iron diantimonide [Pnnm]; DFT-PBE (remark: doubtful); density of states N(E) averaged over approximately EF ± 0.2 eV 0.455 states/eV per atom
ZrHfGeSiO8 [Pmmm]; DFT-PBE; ρ_calc 6.194 g/cm³; ⟨dNN⟩ 1.939 Å; unit-cell parameter a 3.039 Å; unit cell dimension b 6.563 Å; c-axis lattice parameter 6.700 Å; mean nearest-neighbour (NN) distance of germanium for a coordination number of 6 2.000 Å
CdPb3O4 [P4mm], two-dimensional (2D) nanosheet, 2 layers; DFT (LDA); IP 4.32 eV
Ag2CuAl [P3m1]; PET-OMat-S (machine-learned potential) (remark: without LO-TO splitting); top zone-centre optical mode 307 cm^-1
WMoB4 [R3m], nitrogen-on-boron substitution (site 2 of 4), 1 in 16; SevenNet-l3i5 (machine-learned potential); substitutional energy 2.22 eV
wurtzite gallium monophosphide, (10-10) face, 6.7 Å film; PBE0@PBE; IP 6.13 eV [experiment: GaP (F-43m): ionisation energy = 6.01 eV]
IrSbTe [Pca2_1], (100) face, 16.0 Å film; DFT-PBEsol; ⟨dNN⟩ 2.601 Å; geometric slab thickness excluding atomic radii 14.38 Å; separation of the closest pair of atoms 2.525 Å
GeBiSbSe4 [R3m], two-dimensional (2D) nanosheet, 1 layer; rev-vdW-DF2; ⟨dNN⟩ 2.806 Å; thickness t measured between outermost atomic centres 10.61 Å; unit-cell parameter a 4.028 Å
MgCdHgZnTe4 [I-4]; DFT (LDA); me* 0.07 m₀
magnesium orthogermanate [I-42d]; DFT (LDA); mh* (harmonic average over directions) 3.785 m₀
yttrium monoaluminate [Imma], hafnium-on-yttrium substitution, 1 in 8; AM05 (remark: doubtful: it includes the strain energy of another functional's geometry); substitutional energy 3.38 eV
Ag2Tl2AsCl [Pmn2_1]; DFT-PBE; unit-cell parameter a 4.579 Å; unit cell dimension b 9.208 Å; c-axis lattice parameter 8.288 Å; ρ_calc 6.984 g/cm³; ⟨dNN⟩ 2.688 Å; separation of the closest pair of atoms 2.432 Å
MoSe2, neutral Se-on-Mo antisite in a sheet, 36-atom cell, Se-rich; optB88-vdW (remark: doubtful: it includes the strain energy of another functional's geometry); energy of formation 3.67 eV
GeScBiSe2Te2 [Pmm2]; DFT-PBE; volume per atom 30.2 Å³/atom
Y2Sc3AlN6 [Cm], neutral N vacancy (next to 1 Sc and 4 Y), 36-atom cell, from the pure elements; DFT-PBE (remark: doubtful: it includes the strain energy of another functional's geometry); energy of formation 2.89 eV
Ga5AsSb4 [Imm2], (100) face, 4.3 Å film; DFT-PBE; ⟨dNN⟩ 2.569 Å; geometric slab thickness excluding atomic radii 2.955 Å; separation of the closest pair of atoms 2.439 Å